Computed values

amorphous SiO2 with 4.1 OH/nm², bis(acetylacetonato)dicarbonylruthenium adsorbed on a full inhibitor layer of bis(dimethylamino)dimethylsilane (bound by SiMe2(NMe2)2 + H* → SiC4H12N* + C2H7N; 2.1 per nm²), surface cell area 1.45 nm² by HSE06-D3(BJ)//r²SCAN+rVV10 (remark: not checked against measurements; one patch of a glass that a learned potential made; the slab has a lower form) -> E_ads of the molecule (negative = bound) -0.84 eV
amorphous Si3N4 with 4.3 NH2 and 4.3 NH per nm², trichloro(cyclopentadienyl)hafnium adsorbed on a full inhibitor layer of acetic acid (bound by AcOH + NH2* → C2H3O2* + NH3; 4.3 per nm²), less one molecule per cell,, 1.16 nm² cell by optB88-vdW//r²SCAN+rVV10 (remark: not checked against measurements; one patch of a glass that a learned potential made; the slab has a lower form) -> E_ads of the molecule (negative = bound) -1.50 eV
clean Ru(0001) surface, tetrakis(ethylmethylamido)hafnium adsorbed on a full inhibitor layer of ethanol (bound by EtOH → C2H5O* + ½ H2; 5.7 per nm²), surface cell area 1.57 nm² by rev-vdW-DF2//r²SCAN+rVV10 (remark: not checked against measurements) -> E_ads of the molecule (negative = bound) -0.60 eV
clean W(110) surface, tetrakis(tert-butoxo)hafnium adsorbed on a full inhibitor layer of acetylacetone (enol) (bound by Hacac → C5H7O2* + ½ H2; 2.7 per nm²), surface cell area 1.48 nm² by rev-vdW-DF2//r²SCAN+rVV10 (remark: not checked against measurements) -> E_ads of the molecule (negative = bound) -0.71 eV
TiN(111) surface with a full O monolayer at bulk-continuation N sites, one in three O present as O-H, isopropoxodimethylaluminium adsorbed, surface cell area 0.93 nm² by optB88-vdW//r²SCAN+rVV10 (remark: not checked against measurements) -> E_ads of the molecule (negative = bound) -0.81 eV
amorphous Al2O3 with 7.2 OH per nm², MoOF4 adsorbed on a full inhibitor layer of acetylacetone (enol) (bound by Hacac + OH* → C5H7O2* + H2O; 3.6 per nm²), less one molecule per cell,, 1.11 nm² cell by HSE06-D3(BJ)//r²SCAN+rVV10 (remark: not checked against measurements; one patch of a glass that a learned potential made; the slab has a lower form) -> E_ads of the molecule (negative = bound) -1.16 eV